| crystal | symmetry | method | result |
|---|---|---|---|
| CsPdS | C2/m, #12 | r²SCAN+rVV10 | plasma frequency ω_p 2.98 eV; Fermi-surface rms average of v_F 6.74 ×10⁵ m/s; product of electrical resistivity ρ and carrier mean free path λ 38.5 ×10⁻¹⁶ Ω m²; lowest plasma frequency ω_p 0.17 eV; largest principal plasma frequency 5.06 eV; resistivity–mean free path product along the best axis 13.5 ×10⁻¹⁶ Ω m² |
| La2IrAu | R-3m, #166 | r²SCAN | plasma frequency ω_p 3.36 eV; Fermi-surface rms average of v_F 5.50 ×10⁵ m/s; product of electrical resistivity ρ and carrier mean free path λ 26.0 ×10⁻¹⁶ Ω m²; lowest plasma frequency ω_p 3.17 eV; largest principal plasma frequency 3.71 eV; resistivity–mean free path product along the best axis 21.0 ×10⁻¹⁶ Ω m² |
| Ca4Sb2N | I4/mmm, #139 | r²SCAN+rVV10 | plasma frequency ω_p 2.47 eV; Fermi-surface rms average of v_F 3.87 ×10⁵ m/s; product of electrical resistivity ρ and carrier mean free path λ 32.7 ×10⁻¹⁶ Ω m²; lowest plasma frequency ω_p 2.06 eV; largest principal plasma frequency 2.66 eV; resistivity–mean free path product along the best axis 28.6 ×10⁻¹⁶ Ω m² |
| KEu(NH2)3 | P21/c | r²SCAN | plasma frequency ω_p 0.99 eV; Fermi-surface rms average of v_F 1.62 ×10⁵ m/s; product of electrical resistivity ρ and carrier mean free path λ 131 ×10⁻¹⁶ Ω m²; lowest plasma frequency ω_p 0.93 eV; largest principal plasma frequency 1.08 eV; resistivity–mean free path product along the best axis 74.9 ×10⁻¹⁶ Ω m² |
| Ba4RhGa3 | Pmm2 | r²SCAN | plasma frequency ω_p 2.06 eV; Fermi-surface rms average of v_F 2.69 ×10⁵ m/s; product of electrical resistivity ρ and carrier mean free path λ 34.4 ×10⁻¹⁶ Ω m²; lowest plasma frequency ω_p 1.37 eV; largest principal plasma frequency 2.57 eV; resistivity–mean free path product along the best axis 25.6 ×10⁻¹⁶ Ω m² |
| Nb2VW2Mo4 | C2/m, #12 | r²SCAN | plasma frequency ω_p 6.87 eV; Fermi-surface rms average of v_F 7.62 ×10⁵ m/s; product of electrical resistivity ρ and carrier mean free path λ 8.37 ×10⁻¹⁶ Ω m²; lowest plasma frequency ω_p 6.51 eV; largest principal plasma frequency 7.27 eV; resistivity–mean free path product along the best axis 7.63 ×10⁻¹⁶ Ω m² |
| Y2Ag | Pnma, #62 | r²SCAN | plasma frequency ω_p 1.97 eV; Fermi-surface rms average of v_F 2.15 ×10⁵ m/s; product of electrical resistivity ρ and carrier mean free path λ 30.8 ×10⁻¹⁶ Ω m²; lowest plasma frequency ω_p 1.80 eV; largest principal plasma frequency 2.26 eV; resistivity–mean free path product along the best axis 22.9 ×10⁻¹⁶ Ω m² |
| HfTi2AuN | P4/mmm, #123 | r²SCAN | plasma frequency ω_p 2.89 eV; Fermi-surface rms average of v_F 3.35 ×10⁵ m/s; product of electrical resistivity ρ and carrier mean free path λ 22.2 ×10⁻¹⁶ Ω m²; lowest plasma frequency ω_p 2.28 eV; largest principal plasma frequency 3.15 eV; resistivity–mean free path product along the best axis 18.6 ×10⁻¹⁶ Ω m² |
| BaSrPtAg | Amm2 | r²SCAN | plasma frequency ω_p 3.61 eV; Fermi-surface rms average of v_F 5.96 ×10⁵ m/s; product of electrical resistivity ρ and carrier mean free path λ 23.4 ×10⁻¹⁶ Ω m²; lowest plasma frequency ω_p 3.15 eV; largest principal plasma frequency 4.17 eV; resistivity–mean free path product along the best axis 19.5 ×10⁻¹⁶ Ω m² |
| Na2PdPb | C2/m | r²SCAN | plasma frequency ω_p 2.96 eV; Fermi-surface rms average of v_F 4.44 ×10⁵ m/s; product of electrical resistivity ρ and carrier mean free path λ 27.5 ×10⁻¹⁶ Ω m²; lowest plasma frequency ω_p 2.41 eV; largest principal plasma frequency 3.51 eV; resistivity–mean free path product along the best axis 22.0 ×10⁻¹⁶ Ω m² |
| RhIr2Zn8 | Immm | r²SCAN | plasma frequency ω_p 4.53 eV; Fermi-surface rms average of v_F 6.31 ×10⁵ m/s; product of electrical resistivity ρ and carrier mean free path λ 15.9 ×10⁻¹⁶ Ω m²; lowest plasma frequency ω_p 3.02 eV; largest principal plasma frequency 6.07 eV; resistivity–mean free path product along the best axis 8.58 ×10⁻¹⁶ Ω m² |
| Ce4Sb3 | I-43d, #220 | r²SCAN+rVV10 | plasma frequency ω_p 0.79 eV; Fermi-surface rms average of v_F 1.42 ×10⁵ m/s; product of electrical resistivity ρ and carrier mean free path λ 127 ×10⁻¹⁶ Ω m²; current spin polarisation P 23 % |
| Sr3Ag2In9 | Immm, #71 | r²SCAN | plasma frequency ω_p 3.19 eV; Fermi-surface rms average of v_F 6.68 ×10⁵ m/s; product of electrical resistivity ρ and carrier mean free path λ 34.5 ×10⁻¹⁶ Ω m²; lowest plasma frequency ω_p 2.46 eV; largest principal plasma frequency 3.81 eV; resistivity–mean free path product along the best axis 25.5 ×10⁻¹⁶ Ω m² |
| Ba2CaPd2 | Immm | r²SCAN | plasma frequency ω_p 2.89 eV; Fermi-surface rms average of v_F 4.33 ×10⁵ m/s; product of electrical resistivity ρ and carrier mean free path λ 27.0 ×10⁻¹⁶ Ω m²; lowest plasma frequency ω_p 2.47 eV; largest principal plasma frequency 3.34 eV; resistivity–mean free path product along the best axis 19.8 ×10⁻¹⁶ Ω m² |
| Cs3U3NpS8 | R-3m, #166 | r²SCAN+rVV10 | plasma frequency ω_p 1.25 eV; Fermi-surface rms average of v_F 2.74 ×10⁵ m/s; product of electrical resistivity ρ and carrier mean free path λ 88.5 ×10⁻¹⁶ Ω m²; lowest plasma frequency ω_p 0.21 eV; largest principal plasma frequency 1.52 eV; resistivity–mean free path product along the best axis 60.0 ×10⁻¹⁶ Ω m² |
| Sr2YMn2O7 | P21/m | r²SCAN+U | plasma frequency ω_p 2.61 eV; Fermi-surface rms average of v_F 6.47 ×10⁵ m/s; product of electrical resistivity ρ and carrier mean free path λ 47.5 ×10⁻¹⁶ Ω m²; lowest plasma frequency ω_p 0.36 eV; largest principal plasma frequency 3.32 eV; resistivity–mean free path product along the best axis 29.6 ×10⁻¹⁶ Ω m² |
| SrPd2Si2 | Fddd, #70 | r²SCAN | plasma frequency ω_p 3.78 eV; Fermi-surface rms average of v_F 4.76 ×10⁵ m/s; product of electrical resistivity ρ and carrier mean free path λ 17.3 ×10⁻¹⁶ Ω m²; lowest plasma frequency ω_p 3.63 eV; largest principal plasma frequency 4.02 eV; resistivity–mean free path product along the best axis 15.0 ×10⁻¹⁶ Ω m² |
| La4Ru2Zn3 | C2/m | r²SCAN | plasma frequency ω_p 2.72 eV; Fermi-surface rms average of v_F 3.11 ×10⁵ m/s; product of electrical resistivity ρ and carrier mean free path λ 22.7 ×10⁻¹⁶ Ω m²; lowest plasma frequency ω_p 2.07 eV; largest principal plasma frequency 3.48 eV; resistivity–mean free path product along the best axis 15.1 ×10⁻¹⁶ Ω m² |
| Pd6AgAu | P4/mmm, #123 | r²SCAN | plasma frequency ω_p 5.70 eV; Fermi-surface rms average of v_F 4.36 ×10⁵ m/s; product of electrical resistivity ρ and carrier mean free path λ 8.38 ×10⁻¹⁶ Ω m²; lowest plasma frequency ω_p 5.49 eV; largest principal plasma frequency 5.80 eV; resistivity–mean free path product along the best axis 8.27 ×10⁻¹⁶ Ω m² |
| IrAu5Zn6 | C2/m, #12 | r²SCAN | plasma frequency ω_p 6.13 eV; Fermi-surface rms average of v_F 9.07 ×10⁵ m/s; product of electrical resistivity ρ and carrier mean free path λ 12.8 ×10⁻¹⁶ Ω m²; lowest plasma frequency ω_p 5.43 eV; largest principal plasma frequency 7.21 eV; resistivity–mean free path product along the best axis 9.73 ×10⁻¹⁶ Ω m² |
| Sc2Rh5Ge | Pbam | r²SCAN | plasma frequency ω_p 3.13 eV; Fermi-surface rms average of v_F 3.18 ×10⁵ m/s; product of electrical resistivity ρ and carrier mean free path λ 17.1 ×10⁻¹⁶ Ω m²; lowest plasma frequency ω_p 2.64 eV; largest principal plasma frequency 3.37 eV; resistivity–mean free path product along the best axis 13.5 ×10⁻¹⁶ Ω m² |
| BaNi12B6 | R-3m | r²SCAN | plasma frequency ω_p 2.91 eV; Fermi-surface rms average of v_F 2.68 ×10⁵ m/s; product of electrical resistivity ρ and carrier mean free path λ 16.2 ×10⁻¹⁶ Ω m²; lowest plasma frequency ω_p 2.71 eV; largest principal plasma frequency 3.00 eV; resistivity–mean free path product along the best axis 15.4 ×10⁻¹⁶ Ω m² |
| Ni4GaSi | Pmc21 | r²SCAN | plasma frequency ω_p 2.89 eV; Fermi-surface rms average of v_F 3.17 ×10⁵ m/s; product of electrical resistivity ρ and carrier mean free path λ 20.1 ×10⁻¹⁶ Ω m²; lowest plasma frequency ω_p 2.42 eV; largest principal plasma frequency 3.60 eV; resistivity–mean free path product along the best axis 13.2 ×10⁻¹⁶ Ω m² |
| NdIr3B2 | P6/mmm | r²SCAN | plasma frequency ω_p 4.28 eV; Fermi-surface rms average of v_F 5.21 ×10⁵ m/s; product of electrical resistivity ρ and carrier mean free path λ 15.7 ×10⁻¹⁶ Ω m²; lowest plasma frequency ω_p 3.53 eV; largest principal plasma frequency 5.47 eV; resistivity–mean free path product along the best axis 9.38 ×10⁻¹⁶ Ω m² |